* Gd3YO6 (space group R-3, no. 148), neutral yttrium vacancy (V_Y): DFT-r2SCAN change of the net moment by a vacancy 1 μB
* TaWB (space group Cm, no. 8): DFT-r2SCAN volume 12.9 Å³/atom
* Ga8SbAs7 (space group F-43m, no. 216): G0W0 with spin-orbit coupling calculated band gap 0.85 eV
* La7Ge3 (space group P63mc, no. 186): DFT-r2SCAN shear modulus 23 GPa, Young's modulus 59 GPa
* NiZnSn (space group F-43m): DFT-r2SCAN density 7.93 g/cm³, energy above competing phases 36 meV/atom, cohesive energy 3.29 eV/atom, states at Fermi level 0.41 per eV per atom
* Pt2PdSi (space group Cmcm), (021) surface: DFT-r2SCAN surface energy 1.54 J/m2
* CdZn3O4 (space group P3m1, no. 156): DFT-r2SCAN density 6.04 g/cm³, energy above competing phases 56 meV/atom, cohesive energy 3.59 eV/atom
* Ba6ZrS8 (space group Fm-3m, no. 225): the study of doping limits (r2SCAN+rVV10, against HSE06's band edges) n-type doping limit below the conduction-band bottom 0.17 eV, p-type doping limit above the valence-band top 1.05 eV
* Li5MgPb3 (space group P3m1): DFT-r2SCAN density 5.89 g/cm³, energy above competing phases 44 meV/atom, cohesive energy 2.31 eV/atom, states at Fermi level 0.25 per eV per atom
* Ti6ON5 (space group C2/m, no. 12), (10-1) face: DFT-r2SCAN surface energy 1.51 J/m2
* CuGaTeSe (space group Cc): DFT-r2SCAN formation energy -0.45 eV/atom
* chalcopyrite CuAlTe2: HSEsol magnetic moment 0.00 μB/atom
* FeWN2 (space group P63/mmc), (10-14) surface: DFT-r2SCAN surface energy 2.35 J/m2
* Sr3(BO3)2 (space group R-3c, no. 167): r2SCAN+rVV10 formation energy -3.15 eV/atom
* BaGaSiH (space group P3m1, no. 156), (10-11) face: DFT-r2SCAN (remark: may be polar) surface energy 0.75 J/m2
* Sc2NbCrC3 (space group C2/m, no. 12), (001) face: DFT-r2SCAN surface energy 1.67 J/m2
* Ni2NbIn (space group Fm-3m, no. 225), (331) face, no spin: DFT-r2SCAN surface energy 1.86 J/m2
* TiNb3 (space group P4/mmm): DFT-r2SCAN density 7.62 g/cm³, energy above competing phases 38 meV/atom, cohesive energy 5.96 eV/atom, states at Fermi level 1.31 per eV per atom
* As8Se3S9 (space group P-1), (01-1) surface: HSE06, as a correction to r2SCAN+rVV10 ionisation energy by HSE06 at the most stable face 6.22 eV, electron affinity by HSE06 4.69 eV
* Ni8P3 (space group R-3c): DFT-r2SCAN calculated band gap 0.00 eV
* TiTa2Mo (space group F-43m, no. 216), (110) face: DFT-r2SCAN (remark: on (110), O next to Ta and Ti, H to Mo, Ta and Ti) energy of H2O's fragments side by side in r2SCAN -3.26 eV
* BaCu2Zn3 (space group P6/mmm), (11-20) surface: r2SCAN+rVV10 surface energy 0.94 J/m2
* NaYP2O7 (space group P21, no. 4): DFT-r2SCAN shear modulus 26 GPa, Young's modulus 62 GPa
* YZr2N3 (space group C2/m, no. 12), (131) face: DFT-r2SCAN work function 1.78 eV